Crystal, Space group, Functional, Magnetic moment per atom [μ_B/atom]
Zr2N, P2/m, r2SCAN meta-GGA, 0.00